Computed values

NaEuAsS4 [#40] by r²SCAN => average electron effective mass 1.20 m0
LaRhSe3 [#62] by r²SCAN => average electron effective mass 0.72 m0
Na3Cr(PO4)2 [C2/m] by r²SCAN+U => average electron effective mass 24.00 m0
TlCrSnCl6 [P312] by r²SCAN+U+rVV10 => average electron effective mass 4.30 m0
Li2V(CO3)(PO4) [#4] by r²SCAN+U => average electron effective mass 14.00 m0
LiSr2LaTe4 [P2/m] by r²SCAN+rVV10 => average electron effective mass 0.44 m0
PmBiPa2O8 [#47] by r²SCAN => average electron effective mass 1.50 m0
Sr2GeO4 [#70] by r²SCAN => average electron effective mass 0.42 m0